Computed values

At the r²SCAN+rVV10 level, a bilayer of GaSe-type GaInSe2 (Se-In-Ga-Se from the bottom) on ZrSe2 in AbC BccB stacking (atomic planes listed from the bottom, A/B/C for anions, layers strained to share one in-plane unit cell) (remark: not checked against measurements) shows a valence band maximum relative to the vacuum above (at Γ) of -5.799 eV, a share of the valence band maximum on layer 1 from the bottom of 96 %, a share of the valence band maximum on layer 2 from the bottom of 4 %, a conduction band minimum relative to the vacuum above (at M) of -4.850 eV, a share of the conduction band minimum on layer 1 from the bottom of 99 % and a share of the conduction band minimum on layer 2 from the bottom of 1 %.